Computed values

- monoclinic Bi3Li2NaS6 in C2/m, under biaxial strain of +1.5% in the (010) plane: DFT (PBE) theoretical direct band gap 1.518 eV
- cubic V4N in Pm-3m: DFT (PBE) (remark: doubtful: it includes the strain energy of another functional's geometry) E_f -0.5 eV/atom
- orthorhombic TiLaSi2 in Pmn2_1: DFT (LDA) volume per atom 19 Å³/atom
- rhombohedral SnZr2Hf2O10 in R-3m: DFT (PBEsol) E_f -3.1 eV/atom